Calculated properties

When CsPbSeF [R-3m, no. 166] is calculated with r2SCAN+rVV10, the per-atom electron population of the occupied Se(4p) states is 4.7, the normalized first moment of the occupied Se 4p projected density of states about the VBM is -2.02 eV, the per-atom electron population of the occupied F(2p) states is 5.8 and the normalized first moment of the occupied F 2p projected density of states about the VBM is -3.88 eV. We ran r2SCAN+rVV10 on Ba₂RhN [P4/mmm, no. 123] and found that its per-atom electron population of the occupied Ba(5p) states is 6.0, its centre of gravity of the occupied Ba 5p states with respect to the Fermi energy is -13.99 eV, its per-atom electron population of the occupied Rh(4d) states is 8.1, its centre of gravity of the occupied Rh 4d states with respect to the Fermi energy is -2.67 eV, its per-atom electron population of the occupied N(2p) states is 4.3 and its centre of gravity of the occupied N 2p states with respect to the Fermi energy is -4.07 eV. We ran r2SCAN on La₂MgGa₂ [P4/mbm, no. 127] and found that its per-atom electron population of the occupied Ga(4p) states is 2.4 and its centre of gravity of the occupied Ga 4p states with respect to the Fermi energy is -1.38 eV. We ran r2SCAN+rVV10 on C₁₆H₁₈NPS₂ [P-1, no. 2] and found that its per-atom electron population of the occupied N(2p) states is 3.6, its normalized first moment of the occupied N 2p projected density of states about the VBM is -6.44 eV, its per-atom electron population of the occupied S(3p) states is 4.5 and its normalized first moment of the occupied S 3p projected density of states about the VBM is -1.51 eV. When Pd₂PtSb [F-43m, no. 216] is calculated with r2SCAN, the per-atom electron population of the occupied Sb(5p) states is 3.2 and the centre of gravity of the occupied Sb 5p states with respect to the Fermi energy is -4.88 eV. When TiNbTe4 [P2/m] is calculated with r2SCAN+rVV10, the per-atom electron population of the occupied Te(5p) states is 4.3 and the centre of gravity of the occupied Te 5p states with respect to the Fermi energy is -3.06 eV. When LaNi₂Rh [R-3m, no. 166] is calculated with r2SCAN, the per-atom electron population of the occupied Rh(4d) states is 8.3 and the centre of gravity of the occupied Rh 4d states with respect to the Fermi energy is -2.59 eV. When C₄H₈ClNO₂S [P2₁/c, no. 14] is calculated with r2SCAN+rVV10, the per-atom electron population of the occupied C(2p) states is 2.7, the normalized first moment of the occupied C 2p projected density of states about the VBM is -4.97 eV, the per-atom electron population of the occupied H(1s) states is 0.5, the normalized first moment of the occupied H 1s projected density of states about the VBM is -5.86 eV, the per-atom electron population of the occupied O(2p) states is 4.8 and the normalized first moment of the occupied O 2p projected density of states about the VBM is -4.36 eV. When CoC4O4·4H2O [C2/c] is calculated with r2SCAN+U+rVV10, the per-atom electron population of the occupied O(2p) states is 4.9 and the normalized first moment of the occupied O 2p projected density of states about the VBM is -4.98 eV. When Rb₂PuTa₃O₁₂ [R-3m, no. 166] is calculated with r2SCAN+U, the per-atom electron population of the occupied Rb(4p) states is 6.0, the normalized first moment of the occupied Rb 4p projected density of states about the VBM is -9.18 eV, the per-atom electron population of the occupied Pu(6d) states is 1.6, the normalized first moment of the occupied Pu 6d projected density of states about the VBM is -3.71 eV, the per-atom electron population of the occupied Pu(5f) states is 4.7 and the normalized first moment of the occupied Pu 5f projected density of states about the VBM is -2.27 eV. We ran r2SCAN on CuMgIn₄S₈ [R3m, no. 160] and found that its per-atom electron population of the occupied Cu(3d) states is 9.6, its centre of gravity of the occupied Cu 3d states with respect to the Fermi energy is -2.01 eV, its per-atom electron population of the occupied In(5s) states is 0.9, its centre of gravity of the occupied In 5s states with respect to the Fermi energy is -6.30 eV, its per-atom electron population of the occupied In(5p) states is 1.5 and its per-atom electron population of the occupied S(3p) states is 4.8. We ran r2SCAN on Cs2ReClF6 [C2/m] and found that its per-atom electron population of the occupied F(2p) states is 5.5 and its normalized first moment of the occupied F 2p projected density of states about the VBM is -5.12 eV.